First-principles data

Task: estimate the r²SCAN result for BaSrRe2O6 in P4/mmm.
Answer: maximum local magnetic moment 1.14 μB, spontaneous magnetization 0.00 T and ferromagnetic stabilization energy relative to the lowest competing magnetic order -407 meV per magnetic atom

Task: estimate the r²SCAN result for Cs1 Li1 Te1 in Cmce.
Answer: formation energy per atom -1.24 eV/atom